Crystal	Method	Work of separation per unit area [J m-2]	Shortest distance across the interface [angstrom]	Interface dipole barrier [eV]
ZnSe(110) covered by Bi2MoO6(100)	r2SCAN+rVV10	0.623	1.98	-0.297